First-principles data

Cu₂ZnHfS₄ [I4̄2m]
functional: DFT-r2SCAN
rigidity modulus: 21.3 GPa
E: 58.8 GPa
Poisson coefficient: 0.38
density ρ: 5.26 g/cm3
bulk modulus of elasticity: 80.3 GPa
universal elastic anisotropy (AU): 0.66